Computed values

monoclinic HfO2, tantalum–nitrogen complex (Ta_Hf–N_O), O site in a shell of 3 Hf, mean radius 2.08 Å, charge states +2 and +1 with net moments of 0 μB and 1 μB respectively / DD-r2SCAN (remark: one charge is never the lowest (negative U); a lower electronic state was found; such values missed their lab check) / E(q = +2, R_eq of q = +1) − E(q = +2, R_eq of q = +2): 2.21 eV / E(q = +1, R_eq of q = +2) − E(q = +1, R_eq of q = +1): 3.96 eV
Co(CH2CHCH2) on Co/Si-terminated CoSi2(110) / RPBE//rev-vdW-DF2 (remark: the same calculation in rev-vdW-DF2 missed its lab check) / formation energy with Co(s), CH4(g) and H2(g) as reference states: 2.39 eV
amorphous mixed oxide of indium, gallium and zinc in the atomic proportions 3:1:1, O atom (bonded to 3 In and 1 Zn at 2.09 to 2.19 Å), no defects, quench #6 / HSE06 on r2SCAN geometries (remark: such values missed their lab check; a learned potential made the glass) / C_Q(¹⁷O): -1.92 MHz
free-standing (-111) slab of monoclinic (P21/c) ZrO2 with 6 cation layers, 1 substitutional Zn (surface-layer Zr site) and 1 V_O per 44 Å² supercell, clean slab / r2SCAN+rVV10 (remark: not checked against measurements) / Zn incorporation energy (source: wurtzite ZnO, sink: monoclinic ZrO2): 0.415 eV per Zn / change in vacuum-level offset upon doping (face nearer the dopants minus far face): 0.08 eV
a-InGaZnO4 (cooling rate 270 K/ps), O atom (neighbours Ga at 1.89 Å (which has 4 O), Ga at 1.97 Å (4 O), In at 2.16 Å (4 O); 2.27 Å from the defect) at an O vacancy (charge +2; the missing O was bonded to 2 In and 1 Ga; nearest metals Ga at 2.1 Å, In at 2.4 Å, In at 2.8 Å, Ga at 3.5 Å and In at 3.8 Å) / r2SCAN with half a core hole (remark: such values missed their lab check; a learned potential made the glass; includes a lasting rearrangement of the glass) / shift in the O K-edge absorption threshold with respect to the same atom without the defect: -0.09 eV / change in oxygen K-edge X-ray absorption centroid energy from that of the same atom without the defect: 0.08 eV
Mo(110) (clean), band of the antisymmetric C-H stretch of CH3 bonded to three Mo (the higher in wavenumber of 2 such; one mode per cell) at the reacting site after the step NMe2* → NMe* + CH3* (earlier: NMe2 is adsorbed alone), 1.1 nm² per periodic cell / r2SCAN+rVV10 (remark: such values missed their lab check in r2SCAN+rVV10; the product may have lower forms) / harmonic normal-mode frequency: 2848 1/cm / anharmonic wavenumber estimated from a Morse potential: 2694 1/cm / harmonic freq. (deuterated, H → D): 2098 1/cm
gaseous MoO2Cl2(OH2), name: aquadichlorodioxomolybdenum / ωB97M-V//ωB97X-D3(BJ) (remark: not checked against measurements; unsure, as CCSD(T) disagrees) / vertical detachment energy of the anion (weakly bound fragments): 3.67 eV
4H-SiC(000-1), with one H on each top C atom, after adsorbing 6.1 HF per nm², 0.98 nm² cell / r2SCAN+rVV10 (remark: a rebuilt layer, which a real surface needn't reach; from a provisional projection; on the hexagonally stacked one of this polytype's two terraces) / mean pre-modification ICOHP of the unbroken back bonds to C for a lifted surface Si atom that binds 3 added F: -7.27 eV / ⟨ICOHP⟩ of intact Si–C back bonds after modification (lifted surface Si carrying 3 added F): -7.92 eV